DFT results

Formula  Space group  System  Functional  Remark  Result
tetragonal Nb3Se2V  P4mm, No. 99  -  optB88-vdW  -  electronic DOS in a window of about ±0.4 eV centered on the Fermi energy 0.629 states/eV per atom
tetragonal CoHg2Ni  P4/mmm, No. 123  -  DFT-r2SCAN  -  electronic DOS in a window of about ±0.4 eV centered on the Fermi energy 0.569 states/eV per atom; spin polarisation in the vicinity of the Fermi level -18.64 %; maximum phonon frequency at Γ (simulation cell) 196.3 1/cm; largest single-site spin moment (m_max) 1.920 Bohr magnetons
monoclinic O8P2SrTa  C2/m, No. 12  under biaxial strain of -2% in the (001) plane  WC  -  electronic DOS in a window of about ±0.4 eV centered on the Fermi energy 0.393 states/eV per atom
orthorhombic Cr2Ni3Pt3  Fmmm, No. 69  -  rev-vdW-DF2  -  electronic DOS in a window of about ±0.4 eV centered on the Fermi energy 1.257 states/eV per atom; spin polarisation in the vicinity of the Fermi level 61.52 %; largest single-site spin moment (m_max) 2.530 Bohr magnetons
TaNi2  Cmmm  -  DFT-HSE06  -  electronic DOS in a window of about ±0.4 eV centered on the Fermi energy 0.739 states/eV per atom
monoclinic AgSe2Tl  C2/m, No. 12  -  DFT-r2SCAN  -  electronic DOS in a window of about ±0.4 eV centered on the Fermi energy 0.498 states/eV per atom
tetragonal ordered Mo2Si0.75Ge0.25  P422, No. 89  -  DFT-PBEsol  -  electronic DOS in a window of about ±0.4 eV centered on the Fermi energy 0.760 states/eV per atom; G_Hill 109.9 GPa; Young's modulus (Voigt–Reuss–Hill average) 288.1 GPa; maximum phonon frequency at Γ (simulation cell) 478.6 1/cm; Mo2Si–Mo2Ge mixing energy (I4/mcm endmembers as reference) 4.777 meV per atom; Poisson's ratio ν_H in the Hill approximation 0.311
rhombohedral CoF3  R-3c, No. 167  -  DFT-r2SCAN  doubtful: the run may have ended in a false, metastable or unconverged electronic or spin state  electronic DOS in a window of about ±0.4 eV centered on the Fermi energy 0.345 states/eV per atom; spin polarisation in the vicinity of the Fermi level -89.96 %